First-principles data

HSE06 run on trigonal PbClI (space group P3m1, no. 156) finished: calculated bandgap energy = 3.4 eV
PBEsol run on rhombohedral ordered AlP0.25As0.25Sb0.5 (space group R3m, no. 160), neutral Al-on-Sb antisite defect (AlSb) (site 2 of 2), 32-atom cell finished: largest on-site spin moment = 0.003 Bohr magnetons
PBEsol run on trigonal SrMgAu2Ga2 (space group P-3m1, no. 164), (10-10) slab, 15.4 Å film finished: surface energy σ = 1.2 J m-2
rVV10 run on monoclinic HfTa2Te6 (space group C2/m, no. 12), two-dimensional (2D) nanosheet, 1 layer finished: formation energy per atom = -0.3 eV per atom
r2SCAN run on tetragonal CsRbRuCl4Br2 (space group I-4m2, no. 119) finished: largest on-site spin moment = 1.435 Bohr magnetons, alloy formation enthalpy from the I4/mmm parent compounds Rb2RuCl4Br2 and Cs2RuCl4Br2 = 2.844 meV/atom
vdW-DF2 run on orthorhombic Ag2BiSbO2S2 (space group Imma, no. 74) (remark: doubtful: it includes the strain energy of another functional's geometry) finished: alloy formation enthalpy from the P4/nmm parent compounds AgBiOS and AgSbOS = -10.64 meV/atom
r2SCAN run on tetragonal Hf2TaSi2 (space group P4/mbm, no. 127), (100) slab, 13.6 Å film finished: work function φ = 4.0 eV
r2SCAN run on tetragonal Zr2Si (space group I4/mcm, no. 140) finished: DOS near E_F (about ±0.4 eV) = 0.516 states/eV per atom
HSE06 run on cubic Pd2AuBi (space group Fm-3m, no. 225), Pb-for-Bi substitution (PbBi), 1 in 8 finished: DOS near E_F (about ±0.4 eV) = 0.251 states/eV per atom
HISS run on tetragonal Pt2Cu3 (space group P4_2/m, no. 84) finished: calculated bandgap energy = 0.0 eV
r2SCAN+rVV10 run on tetragonal NbCo3Al2 (space group P4/mmm, no. 123), (101) slab, 10.6 Å film finished: DOS near E_F (about ±0.2 eV) = 0.596 states/eV per atom
MS1 run on UReB4 (space group Cmmm), (010) surface, 9.3 Å film finished: DOS near E_F (about ±0.2 eV) = 0.689 states/eV per atom
PBEsol run on tetragonal VNi2Ga (space group P4/mmm, no. 123), (110) slab, 7.4 Å film finished: surface energy σ = 2.0 J m-2
LDA run on hexagonal LaHCl2 (space group P6_3/mmc, no. 194), neutral La-site vacancy (VLa), 32-atom cell finished: net magnetic moment of the simulation cell (spin only) = 1.003 Bohr magnetons
MACE-MPA-0 (machine-learned potential) run on tetragonal Ti4FeZn (space group P4/mmm, no. 123), (110) slab, 8.3 Å film finished: surface energy σ = 1.7 J m-2
LDA run on trigonal Mg2SiO4 (space group P-3m1, no. 164), Rh-for-Mg substitution (RhMg) (site 1 of 2), 1 in 12 (remark: doubtful: it includes the strain energy of another functional's geometry) finished: substitution energy = 6.9 eV
HSE06 run on CuAgAl2STe3 (space group P1) finished: formation energy per atom = -0.6 eV per atom
PBEsol run on trigonal Fe2Co (space group P-3m1, no. 164) finished: DOS spin polarization near E_F = -34.38 %, arithmetic mean of the Voigt and Reuss shear moduli = 106.3 GPa, polycrystalline Young's modulus (Hill) = 273.9 GPa, single-crystal elastic constant C11 = 385.1 GPa, single-crystal elastic constant C12 = 148.2 GPa, single-crystal elastic constant C13 = 120.8 GPa
PBEsol run on Co4PdNi (space group Amm2), (110) surface, 6.4 Å film finished: work function φ = 4.8 eV
rev-vdW-DF2 run on trigonal ZrTi2Te6 (space group P-31m, no. 162), two-dimensional (2D) nanosheet, 2 layers finished: DOS near E_F (about ±0.2 eV) = 0.453 states/eV per atom
r2SCAN run on rhombohedral Na2AgTlF6 (space group R3, no. 146), neutral Tl-on-Na antisite defect (TlNa) (site 2 of 2), 30-atom cell, from the pure elements finished: defect formation energy = 2.2 eV
PBEsol run on L12 TiPd3, Sn-for-Ti substitution (SnTi), 1 in 8 finished: substitution energy = 0.5 eV
r2SCAN+rVV10 run on trigonal HfMo2O8 (space group P-3m1, no. 164) finished: hole eff. mass (directional harmonic avg.) = 2.578 m₀
HSE06 run on Mn2Fe3Pd3Ni2 (space group P4mm), (110) surface, 7.6 Å film (remark: not the ground state) finished: calculated bandgap energy = 0.0 eV
mBEEF run on hexagonal ZrSeTe (space group P6_3mc, no. 186), two-dimensional (2D) nanosheet, 3 layers finished: electron affinity χ = 5.1 eV
r2SCAN run on monoclinic RbKScSbTe4 (space group P2/m, no. 10) finished: Debye characteristic temperature from elastic data = 200.9 K
HSE06 run on tetragonal Zn2OSe (space group I-42d, no. 122), (110) slab, 5.4 Å film finished: calculated bandgap energy = 2.6 eV
LDA run on LaVO4 (space group I41/a), (001) surface, 8.9 Å film finished: electron affinity χ = 4.2 eV
optB86b-vdW run on tetragonal Sr2Cu (space group I4/mcm, no. 140), Mn-for-Cu substitution (MnCu), 1 in 8 (remark: doubtful: it includes the strain energy of another functional's geometry) finished: substitution energy = 1.5 eV
BEEF-vdW run on Au (space group Im-3m), Ti substituting for Au, 1 in 32 (remark: doubtful: it includes the strain energy of another functional's geometry) finished: substitution energy = -0.7 eV
HSE06 run on rhombohedral Mn3Sn2Se2 (space group R-3m, no. 166), As-for-Sn substitution (AsSn) (12-fold site), 1 in 8 finished: net magnetic moment of the simulation cell (spin only) = 39.08 Bohr magnetons, largest on-site spin moment = 3.518 Bohr magnetons
r2SCAN+D3(BJ) run on monoclinic ordered GaTe0.5Se0.5 (space group C2/m, no. 12) finished: lattice parameter a = 33.92 Å, unit cell dimension b = 3.924 Å, cell length c = 6.762 Å, ρ = 5.188 g/cm3, average nearest-neighbor distance ⟨d_NN⟩ = 2.488 Å, cell angle beta (conventional cell) = 100.2 deg